Calculated properties

compound  symmetry  functional  average band spin splitting at the Fermi energy calculated with r2SCAN [meV]
Hf8N5  P-4m2  r²SCAN with spin-orbit coupling  28